DFT results

At the PBEsol level, Ni4PtPd2Fe (P4mm) shows a D(E) averaged from about 0.2 eV below to about 0.2 eV above EF of 1.243 states/eV per atom, an electron spin polarization in an energy window around EF of -59.83 % and a largest single-site spin moment (m_max) of 2.970 Bohr magnetons. At the r2SCAN level, W3Re (P2/m) (-1% biaxial strain in the (001) plane) shows a D(E) averaged from about 0.2 eV below to about 0.2 eV above EF of 0.643 states/eV per atom and a Fermi velocity averaged over the Fermi surface of 6.542 10⁵ m/s.